According to LDA, tetragonal AuAg₂AsS₄ in P4̄2m, no. 111 (remark: doubtful: it includes the strain energy of another functional's geometry) has a formation energy of -0.04 eV per atom.
At the GGA-PBEsol level, monoclinic Al₂B₃N₄As in Cm, no. 8 shows an a-axis length of 9.182 Å, a lattice parameter b of 2.898 Å, a c-axis lattice parameter of 7.397 Å, a D_calc of 4.015 g/cm3, a mean distance to the closest neighbouring atom of 1.668 Å and a conventional unit-cell parameter β of 114.0 deg.
According to CHGNet 0.3.0 (machine-learned potential), monoclinic ReMoN₂O₂ in Pc, no. 7 (remark: without LO-TO splitting) has a highest-frequency Γ mode without LO–TO splitting of 660 cm⁻¹.
According to GFN1-xTB (tight binding), Sn2GeSi in P3m1 (+3% uniaxial strain along [0001]) has a volume of 27.8 A^3/atom.
At the r²SCAN level, trigonal Ta₂Zr₃MoC₆ in P3m1, no. 156 shows a DOS near E_F (about ±0.4 eV) of 0.289 states/eV per atom.
At the r²SCAN level, orthorhombic ordered SrHf₀.₅Ti₀.₅O₃ in Amm2, no. 38 (+3% biaxial strain in the (001) plane) shows an a-axis length of 8.190 Å, a lattice parameter b of 5.896 Å, a c-axis lattice parameter of 5.650 Å, a D_calc of 6.057 g/cm3, a mean distance to the closest neighbouring atom of 2.094 Å and a longest Ti bond length in the first coordination shell of 1.974 Å.
At the HSE06@PBE level, orthorhombic HfGeO₄ in Pmn2₁, no. 31 (+1.6% biaxial strain in the (001) plane) shows a calculated direct gap E_g,dir of 5.763 eV.
According to GGA-PBE, TiWO5 in Amm2 (remark: doubtful: it includes the strain energy of another functional's geometry) has a formation energy of -2.46 eV per atom.
At the GGA-PBEsol level, cubic TiCo in Pm3̄m, no. 221 (-0.75% biaxial strain in the (001) plane) (remark: without LO-TO splitting) shows a highest-frequency Γ mode without LO–TO splitting of 237 cm⁻¹.
At the LDA level, NaVSe2 in R-3m (on the lattice of NaInSe2) shows a DOS at E_F of 1.198 states/eV per atom, a Fermi velocity averaged over the Fermi surface of 1.256 10⁵ m/s, a spin polarization near the Fermi level of 100 % and a maximum spin magnetic moment on a single atom of 2.390 Bohr magnetons.
At the PET-OMat-S (machine-learned potential) level, InGaP2 in P3m1 shows a shear modulus (VRH average) of 37.30 GPa, a Young's modulus E in the Hill approximation of 94.06 GPa, a second-order elastic constant C11 of 116.8 GPa, a second-order elastic constant C12 of 45.37 GPa, a second-order elastic constant C13 of 30.01 GPa and a second-order elastic constant C33 of 145.8 GPa.
According to GGA-PBE, monoclinic Sr₂HfSnO₆ in C2/m, no. 12 (at 1.5 GPa) has a volume of 13.7 A^3/atom.
According to HSE06@PBE, rhombohedral LiSbTe₂ in R3m, no. 160 has a calculated direct gap E_g,dir of 0.936 eV.
According to GGA-PBE, orthorhombic GeSc₂SeTe₃ in Imm2, no. 44 (-1.2% biaxial strain in the (001) plane) has a ΔE vs. the undeformed cell of 3.310 meV per atom and a mean biaxial stress (tension positive) of -1.565 GPa.
At the SCAN level, orthorhombic NbV₃O₈ in Cmmm, no. 65 (+4.5% shear strain between [001] and [100]) shows a DOS near E_F (about ±0.4 eV) of 0.315 states/eV per atom, a spin polarization near the Fermi level of 99.89 %, a maximum spin magnetic moment on a single atom of 1.366 Bohr magnetons, a ΔE vs. the undeformed cell of 4.484 meV per atom and a τ of 4.057 GPa.
At the PBEsol+D3(BJ) level, monoclinic SiO₂ in C2/c, no. 15 (-3% uniaxial strain along [010]) (remark: doubtful) shows a hole effective mass m_h* harmonically averaged over directions of 2.866 mₑ.
According to PET-OMAD-S (machine-learned potential), hexagonal YAgSn in P6̄2m, no. 189 has a lowest q = 0 optical phonon frequency ν_opt (minus sign if imaginary) of 61.09 cm⁻¹.
At the GGA-PBEsol level, monoclinic ordered Ge₀.₃₇₅Si₀.₆₂₅ in Cm, no. 8 (+0.75% uniaxial strain along [100]) shows a longest Si bond length in the first coordination shell of 2.412 Å and an average lateral strain of -0.135 %.
At the rigid-ion Morse (force field) level, rhombohedral ordered Mg₀.₅Zn₀.₅O in R3̄m, no. 166 shows a ΔE (vs. Cm phase) of -94.97 meV per atom.
According to r²SCAN, cubic ordered Hf₀.₂₅Ti₀.₇₅Se₂ in P4̄3m, no. 215 (on the lattice of HfZr3Se8) has a mean distance to the closest neighbouring atom of 2.689 Å and a mean bond length between the Ti site and its 8 nearest neighbours of 2.843 Å.
According to GGA-PBE, CdMn3Te4 in P-3m1 (no spin) has a DOS near E_F (about ±0.4 eV) of 0.996 states/eV per atom and an energy referenced to the solution from a ferromagnetic initial guess of 576.4 meV per Mn atom.
At the GGA-PBEsol level, rhombohedral ordered SnSe₀.₅Te₀.₅ in R3̄m, no. 166 (at 6 GPa) shows a lowest q = 0 optical phonon frequency ν_opt (minus sign if imaginary) of 83.71 cm⁻¹.
According to PET-OMat-S (machine-learned potential), tetragonal Au₂PbGeSe₄ in I4̄, no. 82 has a formation energy of -0.14 eV per atom.
At the GGA-PBE level, tetragonal PtSi₄ in P4/nbm, no. 125 (-1.5% uniaxial strain along [100]) shows a c-axis lattice parameter of 4.639 Å, a D_calc of 6.718 g/cm3, a mean distance to the closest neighbouring atom of 2.500 Å, a shortest Si–X distance (X in the first shell) of 2.500 Å, a longest Si bond length in the first coordination shell of 3.155 Å and an average lateral strain of 0.540 %.